Computed values

When Ca3SeO6 [R-3] is calculated with DFT-r2SCAN, the highest polar longitudinal frequency is 697 cm-1.